Computed values

Sr2SnTiO6 [P4/mmm] by DFT (PBE) => volume 13.2 Å³/atom
Sn3SiGe4 [P-43m] by DFT (PBE) => lattice constant a 6.056 Å
4H-ZnS [P63mc], Cl substituting for S (site 2 of 2), under +2.4% of biaxial strain in the (0001) plane, 25% Cl by hybrid DFT (HSE06) => theoretical widest gap near the Fermi level 1.447 eV, theoretical gap between filled and empty levels 0.000 eV; vs observed: undoped ZnS (4H, P63mc): band gap 3.85 eV
NaTlO2 [R-3m], Va_Na^0, 28-atom supercell, referenced to the pure elements by DFT (r2SCAN) => formation energy 4.44 eV
SnSiGe2 [P-4m2] by PET-OMAD-S (machine-learned potential) => energy of mixing from SiGe and SnGe in the F-43m structure 38.45 meV/atom
HgS [P63mc], (10-10) slab, d_slab = 3.6 Å by DFT (PBEsol) => surface energy 0.23 J/m2
TlAlPAs [P3m1], (11-20) slab, d_slab = 8.2 Å by WC => electron affinity 4.10 eV
BeSiCS, sheet by HSE03 (remark: doubtful) => ionization energy 5.28 eV
Cs4PF [Pmn21] by DFT (PBEsol) => volume 43.7 Å³/atom
Ti, (0001) film, approx. thickness 12 Å, In instead of the outermost Ti by DFT (PBEsol) => density of states within about 0.2 eV of the Fermi level 0.682 states/eV per atom
HfTiO4 [Pmma], (100) slab, d_slab = 5.8 Å by hybrid DFT (HSE06) => ionization energy 7.56 eV
Al3Sb2P [Cmc21], (100) slab, d_slab = 12.5 Å by SCAN => ionization energy 5.37 eV
In2GaAlSb4 [P3m1], (11-20) surface, 4.5 Å film by DFT (PBEsol) => mean distance to the nearest neighbour 2.671 Å, distance between the film's outermost nuclei 3.046 Å, shortest distance between two atoms 2.597 Å
Rb2S3 [Cmc21], (100) slab, d_slab = 15.1 Å by PBE+D3(BJ) => ionization energy 4.02 eV
InAl4Sb5 [R3m] by PET-OMat-S (machine-learned potential) => shear modulus (Hill average) 24.95 GPa, Young's modulus (Hill average) 63.20 GPa, Poisson's ratio (Hill average) 0.266, Vickers hardness (empirical estimate) 3.768 GPa, longitudinal speed of sound in a polycrystal 4.221 km/s, transverse speed of sound in a polycrystal 2.382 km/s
Ge2As2Te5 [P-3m1], Va_Ge^0, 36-atom supercell, referenced to the pure elements by rev-vdW-DF2 (remark: doubtful) => formation energy 0.42 eV
WMoTe4 [Pmn21], sheet, 2-layer by PBE+D3(BJ) => cleavage energy 0.58 J/m2
BiSb [R3m], (11-20) slab, d_slab = 8.9 Å by hybrid DFT (HSE06) => theoretical smallest direct gap 0.618 eV
VSi2 [Fddd] by PET-OMAD-S (machine-learned potential) => formation energy -0.58 eV/atom; vs observed: VSi2 (P6222): formation enthalpy -125.52 kJ/mol (298 K)
PtNiSi2 [Pmn21], (010) slab, d_slab = 16.2 Å by DFT (r2SCAN) => work function 4.99 eV
Ti2VC3 [Immm], (001) slab, d_slab = 4.5 Å by DFT (r2SCAN) (remark: doubtful: it includes the strain energy of another functional's geometry) => surface energy 3.75 J/m2
InAlN2 [P3m1], (11-20) surface, 8.2 Å film by DFT (LDA) => surface energy 1.68 J/m2
K4Br3Cl [Im-3m] by DFT (PBEsol) => theoretical band gap 4.18 eV
NiAs, (11-20) film, film thickness ~7 Å by PW91 => density of states within about 0.2 eV of the Fermi level 0.642 states/eV per atom
LaSnPb2 [P4/mmm] by DFT (PBE) => volume 29.9 Å³/atom
antifluorite Mg2Ge [Fm-3m], (111) slab, d_slab = 14.7 Å by HSE06@PBE => theoretical smallest direct gap 1.379 eV; vs observed: bulk Mg2Ge (antifluorite, Fm-3m): smallest direct gap 1.64 eV (E0 transition at k = 0, tentative assignment, electroreflectance)
GaAlN2 [P3m1], Va_Ga^0 (site 2 of 2), cell size N_atoms = 32 by DFT (PBEsol) (remark: doubtful: the moment doesn't fit the electron count, so bands are partly filled on this k-mesh) => net spin moment of the cell 2.575 μB, largest spin moment on one atom 0.624 μB
AlNbCSi [R3m], Si_Al^0, 28-atom supercell, referenced to the pure elements by vdW-DF-cx (remark: doubtful: it includes the strain energy of another functional's geometry) => formation energy 0.41 eV
MoNbAs2 [P-3m1], (10-10) surface, 14.4 Å film by DFT (PBE) => density of states within about 0.2 eV of the Fermi level 0.553 states/eV per atom
TlGaTe2 [I4/mcm], (100) surface, 4.2 Å film by DFT (r2SCAN) => theoretical smallest direct gap 1.095 eV
Al3AsSb2 [P3m1] by DFT (r2SCAN) => theoretical widest gap near the Fermi level 0.673 eV, theoretical gap between filled and empty levels 0.673 eV
LaAlO3 [Imma], Ge_Al, 1 out of 8 by PBE+D3(BJ) (remark: doubtful: it includes the strain energy of another functional's geometry) => substitution energy 6.72 eV